Simulation summary

r²SCAN gives wurtzite GaN with 8.33% Zn on the cation sublattice and 8.33% O on the anion sublattice (cell and ions relaxed to zero stress, one Ga44Zn4N44O4 SQS cell, single ferroelectric domain) (remark: the same calculation in r2SCAN+rVV10 missed its lab check) a piezoelectric constant d33 of 2.7 pm/V, a piezoelectric constant d31 of -1.4 pm/V, a piezoelectric constant d15 of -3.2 pm/V and a piezoelectric constant d33,f of a clamped film (along c) of 1.99 pm/V.
r2SCAN+rVV10 gives polar orthorhombic (Pca21) ZrO2 with uncompensated vacancies on 6.25% of the O sites (stress-free, Zr32O60 cell, single domain, axis 1 the long one and 3 along the polarization as counted from fluorite) (remark: not checked against measurements) a piezoelectric constant d33 of -7.4 pm/V, a piezoelectric constant d31 of -0.5 pm/V, a piezoelectric constant d32 of -2.5 pm/V, a piezoelectric constant d15 of -2.2 pm/V, a piezoelectric constant d24 of 7.8 pm/V and a piezoelectric constant d33,f of a clamped film (along c) of -8.55 pm/V.
r2SCAN+rVV10 predicts that wurtzite AlN:Mg,Hf (25 cation% Mg, 25 cation% Hf, substituted only in every second basal plane) (relaxed lattice, Al24Mg12Hf12N48 simulation cell, single ferroelectric domain) (remark: this method missed its lab check) has a piezoelectric constant d33 of 19.3 pm/V, a piezoelectric constant d31 of -7.2 pm/V, a piezoelectric constant d15 of -4.4 pm/V and a piezoelectric constant d33,f of a clamped film (along c) of 10.55 pm/V.
HSE06 gives polar orthorhombic (Pca21) HfO2 with Zr on 50% of the cation sites, with the dopants filling adjacent cation planes in turn, normal to the polar phase's c axis (stress-free, Hf16Zr16O64 cell, single domain, axis 1 the long one and 3 along the polarization as counted from fluorite) (remark: not checked against measurements) a piezoelectric constant d33 of -1.7 pm/V, a piezoelectric constant d31 of -3.9 pm/V, a piezoelectric constant d32 of -1.9 pm/V, a piezoelectric constant d15 of -3.5 pm/V, a piezoelectric constant d24 of 6.3 pm/V and a piezoelectric constant d33,f of a clamped film (along c) of -3.31 pm/V.
r2SCAN+rVV10 predicts that polar orthorhombic (Pca21) Hf0.5Zr0.5O2 with Fe on 6.25% of the cation sites and compensating vacancies on 1.56% of the O sites (0 GPa, Hf15Zr15Fe2O63 quasirandom supercell, single configuration, single domain, 1-axis on the long axis, 3-axis on the polarization vector as defined from cubic fluorite) (remark: not checked against measurements) has a piezoelectric constant d33 of -2.6 pm/V, a piezoelectric constant d31 of -5.0 pm/V, a piezoelectric constant d32 of -2.8 pm/V, a piezoelectric constant d15 of -4.3 pm/V, a piezoelectric constant d24 of 7.8 pm/V and a piezoelectric constant d33,f of a clamped film (along c) of -4.70 pm/V.
r²SCAN gives wurtzite GaN with Be on 4.17% of the cation sites and O on 4.17% of the anion sites (stress-free, one quasi-random Ga46Be2N46O2 cell, single domain) (remark: the same calculation in r2SCAN+rVV10 missed its lab check) a piezoelectric constant d33 of 2.5 pm/V, a piezoelectric constant d31 of -1.1 pm/V, a piezoelectric constant d15 of -2.0 pm/V and a piezoelectric constant d33,f of a clamped film (along c) of 1.99 pm/V.
r2SCAN+rVV10 predicts that polar orthorhombic (Pca21) Hf0.5Zr0.5O2 with Ho on 6.25% of the cation sites and compensating vacancies on 1.56% of the O sites (0 GPa, Hf15Zr15Ho2O63 quasirandom supercell, single configuration, single domain, 1-axis on the long axis, 3-axis on the polarization vector as defined from cubic fluorite) (remark: not checked against measurements) has a piezoelectric constant d33 of -2.4 pm/V, a piezoelectric constant d31 of -1.6 pm/V, a piezoelectric constant d32 of -2.7 pm/V, a piezoelectric constant d15 of -2.2 pm/V, a piezoelectric constant d24 of 7.5 pm/V and a piezoelectric constant d33,f of a clamped film (along c) of -3.82 pm/V.
r2SCAN+rVV10 predicts that polar orthorhombic HfO2 whose cation sites are 6.25% La and 3.12% Ce, with 1.56% of the O sites vacant to compensate (0 GPa, Hf29La2CeO63 quasirandom supercell, single configuration, single domain, 1-axis on the long axis, 3-axis on the polarization vector as defined from cubic fluorite) (remark: not checked against measurements) has a piezoelectric constant d33 of -2.7 pm/V, a piezoelectric constant d31 of -2.1 pm/V, a piezoelectric constant d32 of -2.0 pm/V, a piezoelectric constant d15 of -2.7 pm/V, a piezoelectric constant d24 of 6.9 pm/V and a piezoelectric constant d33,f of a clamped film (along c) of -4.06 pm/V.
LDA predicts that wurtzite AlN with Zn on 4.17% of the cation sites and Ge on 4.17% of the cation sites (stress-free, one quasi-random Al44Zn2Ge2N48 cell, single domain) (remark: the same calculation in r2SCAN+rVV10 missed its lab check) has a piezoelectric constant d33 of 5.6 pm/V, a piezoelectric constant d31 of -2.4 pm/V, a piezoelectric constant d15 of -3.3 pm/V and a piezoelectric constant d33,f of a clamped film (along c) of 4.20 pm/V.
HSE06 gives polar orthorhombic (Pca21) HfO2 with Tm on 12.5% of the cation sites and compensating vacancies on 3.12% of the O sites (0 GPa, Hf28Tm4O62 quasirandom supercell, single configuration, single domain, 1-axis on the long axis, 3-axis on the polarization vector as defined from cubic fluorite) (remark: not checked against measurements) a piezoelectric constant d33 of -0.6 pm/V, a piezoelectric constant d31 of 0.4 pm/V, a piezoelectric constant d32 of -2.3 pm/V, a piezoelectric constant d15 of 2.1 pm/V, a piezoelectric constant d24 of 7.3 pm/V and a piezoelectric constant d33,f of a clamped film (along c) of -1.25 pm/V.
LDA predicts that Mg and Sn co-doped wurtzite AlN (25% and 25% of cation sites, respectively) (cell and ions relaxed to zero stress, one Al24Mg12Sn12N48 SQS cell, single ferroelectric domain) (remark: the same calculation in r2SCAN+rVV10 missed its lab check) has a piezoelectric constant d33 of 8.9 pm/V, a piezoelectric constant d31 of -3.8 pm/V, a piezoelectric constant d15 of -5.4 pm/V and a piezoelectric constant d33,f of a clamped film (along c) of 6.16 pm/V.
PBEsol gives polar orthorhombic (Pca21) ZrO2 with Nd on 12.5% of the cation sites and compensating vacancies on 3.12% of the O sites (0 GPa, Zr28Nd4O62 quasirandom supercell, single configuration, single domain, 1-axis on the long axis, 3-axis on the polarization vector as defined from cubic fluorite) (remark: not checked against measurements; the polar phase is strongly distorted) a piezoelectric constant d33 of 0.8 pm/V, a piezoelectric constant d31 of 2.0 pm/V, a piezoelectric constant d32 of -2.1 pm/V, a piezoelectric constant d15 of 5.1 pm/V, a piezoelectric constant d24 of 15.3 pm/V and a piezoelectric constant d33,f of a clamped film (along c) of 0.53 pm/V.